In₂O(PO₄) (P1̄, no. 2) was studied in r2SCAN+rVV10, where its net spin moment equals 0.00 μB per atom.